Simulation summary

rhombohedral Ni2YGe (R-3m, No. 166) by DFT (r2SCAN) → formation energy per atom -0.57 eV atom⁻¹
cubic Hg3Te2Cl2 (I213, No. 199) by r²SCAN+rVV10 → electron effective mass 0.49 m₀
tetragonal ZnPtMg2 (I-4m2, No. 119) by DFT (r2SCAN) → interband part of Im ε(ω) at a photon energy of 3 eV 12, interband part of Im ε(ω) at a photon energy of 5 eV 5.8
Ba2Au2HgH6 (C2/m) by DFT (r2SCAN) → Ba 5p PDOS per atom integrated over occupied states 6.0, band center ε_5p − E_VBM of occupied Ba states -13.08 eV, Au 5d PDOS per atom integrated over occupied states 9.7, band center ε_5d − E_VBM of occupied Au states -3.98 eV, Hg 5d PDOS per atom integrated over occupied states 10, band center ε_5d − E_VBM of occupied Hg states -6.33 eV